Calculated properties

Co3BeSi4 (space group R-3m) / PBEsol with the coupling to phonons / electronic heat capacity coefficient γel: 11.66 mJ/(mol K²)
Ti8N7 (space group Fm-3m) / PBEsol with the coupling to phonons / electronic heat capacity coefficient γel: 51.61 mJ/(mol K²)
Na2LiMgB6C6 (space group P312) / PBEsol with the coupling to phonons / electronic heat capacity coefficient γel: 12.36 mJ/(mol K²)